1. Ag in place of one Pd atom 4.5 Å below the Pd(111) surface: BEEF-vdW on rescaled rev-vdW-DF2 geometries (remark: the same calculation in rev-vdW-DF2 missed its lab check on pure metals) substitution energy (Ag taken from solid Ag, Pd returned to solid Pd) -0.07 eV
2. diamond cubic Si, Ni<sub>Si</sub>, spin state with total moment 0 μB for defect charge 0 and 1 μB for defect charge -1: DFT-HSE06 (remark: the spin is unsure; such values missed their lab check) relaxation energy (charge 0, from the geometry of charge -1) 0.15 eV, Huang Rhys factor (charge 0, from the geometry of charge -1) 8.5, effective phonon energy (charge 0, along the 0/-1 configuration coordinate) 17 meV, relaxation energy (charge -1, from the geometry of charge 0) 0.19 eV, Huang Rhys factor (charge -1, from the geometry of charge 0) 13, effective phonon energy (charge -1, along the 0/-1 configuration coordinate) 15 meV